First-principles data

crystal; space group; method; remark; ΔH_mix relative to Ge3Si5C4 (Pm) and Sn3Si5C4 (Pm) [meV per atom]
SnGe2Si5C4; Pm; PBE; doubtful: the cell and its end members may not have kept one structure; 11.84